Calculated properties

amorphous HfO$_2$ with 6.7×10¹⁴ OH/cm², dicarbonyl(cyclopentadienyl)cobalt adsorbed, in-plane cell area 1.19 nm² by transition-state theory on r2SCAN+rVV10 (remark: not checked against measurements; one patch of a glass that a learned potential made) → Arrhenius activation energy of molecular desorption (250 °C) 0.90 eV, log10 of the prefactor of molecular desorption in s⁻¹ (250 °C) 17.9, log10 of the rate constant of molecular desorption in s⁻¹ (150 °C) 7.1, log10 of the rate constant of molecular desorption in s⁻¹ (250 °C) 9.2, log10 of the rate constant of molecular desorption in s⁻¹ (350 °C) 10.6, log10 of the rate constant of molecular desorption in s⁻¹ (450 °C) 11.5